one W adatom at the triangular-microfaceted B step of the Ir(111) surface by transition-state theory on RPBE with r2SCAN+rVV10's prefactor (remark: the same calculation in r2SCAN+rVV10 missed its lab check on barriers; the search for paths was incomplete; the adatom is metastable, as it's lower once it enters or rearranges the surface; a saddle lies slightly off the traced path; the prefactor is assumed, and may be tenfold off) => rate constant k(25 °C) per path for descent of the step by the exchange mechanism 640000 s⁻¹, rate constant k(100 °C) per path for descent of the step by the exchange mechanism 1.4e+07 s⁻¹, rate constant k(250 °C) per path for descent of the step by the exchange mechanism 4.7e+08 s⁻¹, rate constant k(400 °C) per path for descent of the step by the exchange mechanism 3.3e+09 s⁻¹
solid Al2(NMe2)4(Me)2, molecular crystal, space group P21/c, 4 formula units per primitive cell, hypothetical packing copied from the Ga analogue, an ordered model of a disordered crystal by r2SCAN+rVV10//rev-vdW-DF2 (remark: the same calculation in rev-vdW-DF2 missed its lab check on differences between like compounds; melting and decomposition are ignored) => common logarithm of the equilibrium vapor pressure in Pa at 25 °C -2.5, common logarithm of the equilibrium vapor pressure in Pa at 50 °C -1.0, common logarithm of the equilibrium vapor pressure in Pa at 100 °C 1.3, common logarithm of the equilibrium vapor pressure in Pa at 150 °C 3.0, temperature at which the vapour pressure of the solid reaches 1 Torr 396 K